InGaZnO4 in a low-density amorphous state at 4.75 g/cm³, H atom (neighbours Ga at 1.61 Å (which has 3 O), Zn at 1.74 Å (3 O); nearest O at 2.77 and 2.81 Å) at an O vacancy holding one H (charge 0; as H on metal; the missing O was bonded to 1 Ga and 3 Zn; nearest metals Ga at 1.6 Å, Zn at 1.8 Å, Zn at 2.2 Å, Zn at 3.7 Å and Zn at 3.8 Å)
functional: DFT (r2SCAN)
remark: not checked against measurements; a learned potential made the glass; this form is never the stable one in HSE06
isotropic ¹H HFCC: 2.6 MHz
¹H A-tensor principal value (smallest by absolute value): 1.4 MHz
¹H A-tensor principal value (middle by absolute value): 1.8 MHz
A_max(¹H) (hyperfine principal value of largest magnitude): 4.6 MHz

OH-terminated amorphous HfO2 (6.7 OH nm⁻²), reaction O-H* + Ru(cymene)(chd) → O-Ru(cymene)(chd·H)* (Ru(cymene)(chd) = (1,3-cyclohexadiene)(p-cymene)ruthenium), simulation cell cross-section 1.19 nm²
functional: rev-vdW-DF2//r2SCAN+rVV10
remark: r2SCAN+rVV10 missed its lab check on barriers; a lower path may exist; one patch of a glass that a learned potential made
transition-state energy relative to the adsorbed state: 1.08 eV
ΔETS (vs. separated reactants): -0.08 eV

fcc nickel, Ru–vacancy pair moving on the Ni sublattice, path: the lowest for long-range travel
functional: RPBE
activation barrier for hopping: 1.32 eV

reaction W((CH3)3CN)(N(CH3)2)2* → W(N(CH3)2)2* + (CH3)3CN* on Si-terminated tetragonal WSi2(112)
functional: rev-vdW-DF2
remark: this method missed its lab check
activation energy from the adsorbed reactant: 1.17 eV

Ni(EtCp)2 adsorbed on Al/Ni-terminated NiAl(110)
functional: optB88-vdW//rev-vdW-DF2
remark: the same calculation in rev-vdW-DF2 missed its lab check on binding energies
harmonic Gibbs free energy of adsorption at 10 Pa and 200 °C: 0.35 eV
harmonic Gibbs free energy of adsorption at 10 Pa and 300 °C: 0.65 eV
harmonic Gibbs free energy of adsorption at 10 Pa and 400 °C: 0.95 eV

OH-terminated α-cristobalite SiO2(101) with 4.9 single Si-OH groups per nm², band of the bend of OH bonded to Si (mixed with the motion of the slab's own bonds; the higher in wavenumber of 2 such; one mode per cell) at the reacting site before the step O-H* + Si(nPr)Cl3 → O-Si(nPr)Cl2* + HCl, supercell cross-section 1.6 nm²
functional: r2SCAN+rVV10
remark: not checked against measurements
infrared intensity I⊥ (per cell, field perpendicular to the surface plane): 6.1 km/mol

one K atom on a substrate-free 1T-TiS2 single layer with an isolated S vacancy in the upper atomic plane of S
functional: HSE06+rVV10 on r2SCAN+rVV10 geometries
remark: not checked against measurements
activation energy for passing through the sheet from above, starting from the landing site: 4.73 eV
out-of-plane diffusion barrier across the sheet from the bottom side, from the landing site: 4.71 eV

aqueous-phase Ge–O bond scission by HF + H3O⁺ in the GeO2 model cluster Ge(OH)2F-OGe(OH)3, associative route in 1 M pre-associated etchant with 3 extra explicit solvent waters
functional: LC-ωPBE-D3(BJ)/SMD//B3LYP-D4
remark: this method missed its lab check
complexation free energy at 25 °C (reactant complex minus separated reactants): 17.8 kJ mol⁻¹
ΔG of TS1 for Ge-F bond formation at 25 °C with respect to the separate reactants: 30.6 kJ mol⁻¹
Gibbs free energy of the first intermediate (adduct) relative to the separated reactants at 25 °C: 11.9 kJ mol⁻¹
free energy of the hydrogen-transfer transition state TS2 with respect to the isolated reactants at 25 °C: 9.8 kJ mol⁻¹
Gibbs free energy of the second intermediate (adduct) relative to the separated reactants at 25 °C: 10.3 kJ mol⁻¹
G(product complex) − G(separated reactants) at 25 °C: 1.9 kJ mol⁻¹